Computed values

Formula & Symmetry & Theory & Remark & Formation energy [eV/atom] \\
\hline
In4Ga2P3As3 & P-4m2 & r2SCAN & - & -0.39 \\
TaMoN$_2$ & No. 164 & MACE-MPA-0 (machine-learned potential) & - & -0.67 \\
Cs$_2$Cu$_2$ZrTe$_4$ & No. 21 & PBEsol & - & -0.73 \\
Hf2ZrGe2 & P4/mbm & PBEsol & - & -0.80 \\
ordered W$_{0.5}$Mo$_{0.5}$Se$_2$ & No. 6 & r²SCAN+D3(BJ) & - & -0.68 \\
Co2O & Pnnm & r2SCAN & - & -0.29 \\
BaSrHgP2 & Cmc21 & PBEsol+D3(BJ) & doubtful: it includes the strain energy of another functional's geometry & -0.91 \\
AgGa$_6$Sn & No. 38 & PBEsol & - & 0.02 \\
Mg$_3$Hg$_2$Se$_2$Te$_3$ & No. 44 & vdW-DF-C09 & - & -0.61 \\
SnGe8Si3 & P3m1 & mBEEF & doubtful: it includes the strain energy of another functional's geometry & 0.07 \\
ScTiNi & No. 62 & r2SCAN & - & -0.37 \\
LuGaB$_2$O$_6$ & No. 148 & LDA & doubtful: it includes the strain energy of another functional's geometry & -2.92 \\